{"compound": "Al4C3(0001) with a rhombohedral GeTe(11-20) overlayer", "method": "r2SCAN+rVV10", "W_sep [J/m^2]": 0.658, "shortest interatomic distance across the interface [Å]": 2.20, "interfacial dipole [eV]": 0.765}
{"compound": "ZrSe3/BiOI vdW heterojunction", "method": "r2SCAN+rVV10", "Eb [meV Å⁻²]": 13.4, "d_interlayer [Å]": 3.69, "interfacial dipole [eV]": 0.0331}